- β-Si3N4(0001) with a mixed termination of 6.0 NH2 nm⁻² and 6.0 NH nm⁻², etch step (*N)2(*NH)Si(OH) + H2O(g) + NH3(g) → (*N)2Si(OH)2···*NH2 + NH3(g) (H2O adding across the Si-N back bond (to *NH), with NH3 as the proton's relay), 1.50 nm² cell: r²SCAN+rVV10 (remark: the saddle covers only a later part of the step; charges from the smooth valence density) Bader charge of the reacting Si atom at the transition state 3.14 e, Bader charge of the reacting O atom at the transition state -1.41 e